compound & space group & system & functional & density of states within about 0.2 eV of the Fermi energy [states/eV per atom] \\
\hline
rhombohedral CoAgSi$_4$ & R$\bar{3}$m & (11$\bar{2}$0) surface, 7.6 Å film & DFT (PBE) & 0.298 \\